Simulation summary

Compound, System, Functional, Remark, Result
"thermal ALD of CoSi2 on Si-terminated CoSi2(111) from CoCp(CO)2, then SiH4, then H2", "doses: 10 Pa for 2 s then 100 Pa for 10 s then 100 Pa for 10 s, with 5 s purges", a mean-field microkinetic model on r2SCAN+rVV10//rev-vdW-DF2 (worse than guessing on published processes), "this model missed its lab check; growth from the precursor alone may be false; the model has no sink for the precursor's carbon, so any that stays limits growth; self-limited growth, with solid SiC favoured", net per-cycle Co growth at 200 °C 0.37 atoms/nm²; net per-cycle Si growth at 200 °C 0.73 atoms/nm²
CoSi deposition on CoSi(100) (Co/Si termination) by thermal ALD cycles of CoCl2(tmeda)–SiCl4–H2, "doses: 10 Pa for 2 s then 100 Pa for 10 s then 100 Pa for 10 s, with 5 s purges, tmeda: tetramethylethylenediamine", a mean-field microkinetic model on r2SCAN+rVV10//rev-vdW-DF2 (worse than guessing on published processes), "this model missed its lab check; growth from the precursor alone may be false; the precursor already loosens a ligand as it lands; the model has no sink for the precursor's carbon, so any that stays limits growth; the slab's lower magnetic state isn't used; no growth of CoSi; that may be false, as this functional puts deposition too far uphill", net per-cycle Co growth at 100 °C 0.00 atoms/nm²; net per-cycle Si growth at 100 °C 0.00 atoms/nm²